optB88-vdW predicts that a gold substitutional on copper (AuCu) in cubic K2NaCuF6 [Fm-3m] (1 in every 4 substituted) (remark: doubtful: it includes the strain energy of another functional's geometry) has a ΔE_sub of 2.61 eV.

AM05 gives a gold substitutional on palladium (AuPd) (site 1 of 4) in tetragonal Hf2Pd9Sn [P4/mmm] (1 in every 18 substituted) (remark: doubtful: it includes the strain energy of another functional's geometry) a ΔE_sub of 0.80 eV.

PET-OMat-S (machine-learned potential) predicts that a copper substitutional on titanium (CuTi) in tetragonal Ti2Ag [I4/mmm] (1 in every 18 substituted) has a ΔE_sub of 0.69 eV.

DFT (PBEsol) gives Li substituting for Au in Au2Cu13 [P-1] (1 in 4) a ΔE_sub of -0.20 eV.

r2SCAN+rVV10 gives a niobium substitutional on titanium (NbTi) in rhombohedral Ti2CAs [R-3m] (1 in every 14 substituted) a ΔE_sub of 0.58 eV.

r2SCAN+SOC gives a gallium substitutional on gold (GaAu) in cubic BaAu4Bi [F-43m] (1 in every 16 substituted) (remark: doubtful: it includes the strain energy of another functional's geometry) a ΔE_sub of 0.01 eV.

DFT (r2SCAN) predicts that a silicon substitutional on tin (SiSn) in orthorhombic Mg2SnGeN4 [Pmn2_1] (1 in every 4 substituted) has a ΔE_sub of -2.73 eV.

r2SCAN+SOC predicts that Al substituting for Ge in TiGeO4 [Cmmm] (1 in 4) has a ΔE_sub of -1.88 eV.

SG4 predicts that Ti substituting for Pd in TaPd [P4/nmm] (1 in 16) has a ΔE_sub of 1.31 eV.

SCAN+rVV10 predicts that Hg substituting for Ga (site 2 of 2) in In2Ga3AlAs6 [P-4m2] (1 in 6) (remark: doubtful: it includes the strain energy of another functional's geometry) has a ΔE_sub of 1.43 eV.

DFT (r2SCAN) gives In substituting for Ga in MnCu2Ga [P4/mmm] (1 in 8) a ΔE_sub of 0.71 eV.

optB88-vdW gives a cobalt substitutional on platinum (CoPt) in trigonal PtNiAl3 [P3m1] (1 in every 6 substituted) (remark: doubtful: it includes the strain energy of another functional's geometry) a ΔE_sub of 1.21 eV.

DFT (r2SCAN) predicts that Al substituting for B in CuHg2BSe4 [I-4] (1 in 5) has a ΔE_sub of -2.21 eV.

r2SCAN+rVV10 predicts that a barium substitutional on lanthanum (BaLa) in monoclinic lanthanum orthoantimonate (LaSbO4) [C2/c] (1 in every 8 substituted) has a ΔE_sub of 4.72 eV.

MS0 gives a gallium substitutional on silicon (GaSi) in tetragonal CaAlSi [I4_1md] (1 in every 10 substituted) (remark: doubtful: it includes the strain energy of another functional's geometry) a ΔE_sub of -0.04 eV.

r2SCAN+SOC gives a germanium substitutional on gallium (GeGa) (5-fold site) in tetragonal LaGa6 [P4/nbm] (1 in every 24 substituted) (remark: doubtful: it includes the strain energy of another functional's geometry) a ΔE_sub of 0.19 eV.

hybrid DFT (HSE06) predicts that Li substituting for Ge in D019 Fe3Ge [P63/mmc] (1 in 6) has a ΔE_sub of 0.83 eV.

DFT (PBEsol) gives a tin substitutional on gallium (SnGa) (next to 3 As and 1 P) in orthorhombic Ga3AlPAs3 [Pmm2] (1 in every 12 substituted) a ΔE_sub of 1.48 eV.

hybrid DFT (HSE06) predicts that Cu substituting for Be in BeAg2SnSe4 [I-42m] (1 in 4) (remark: doubtful: it includes the strain energy of another functional's geometry) has a ΔE_sub of 1.56 eV.

DFT (PBEsol) predicts that a chlorine substitutional on selenium (ClSe) (next to 2 Mn) in orthorhombic CsGdMnSe3 [Cmcm] (1 in every 18 substituted) (remark: not the ground state) has a ΔE_sub of -0.18 eV.

r2SCAN+rVV10 gives Be substituting for Fe (site 1 of 2) in Fe3O4 [Amm2] (1 in 18) a ΔE_sub of -1.90 eV.

PET-MAD-S 1.6 (machine-learned potential) gives a chlorine substitutional on selenium (ClSe) in tetragonal FrLiHgSe2 [I-4m2] (1 in every 10 substituted) a ΔE_sub of -0.45 eV.

SevenNet-l3i5 (machine-learned potential) predicts that a bismuth substitutional on hafnium (BiHf) (site 1 of 3) in monoclinic Hf3SnO8 [P2] (1 in every 6 substituted) has a ΔE_sub of 8.00 eV.

r2SCAN+SOC gives an aluminum substitutional on germanium (AlGe) (site 2 of 3) in tetragonal La2PdAu3Ge4 [P-4m2] (1 in every 16 substituted) (remark: doubtful: it includes the strain energy of another functional's geometry) a ΔE_sub of -0.77 eV.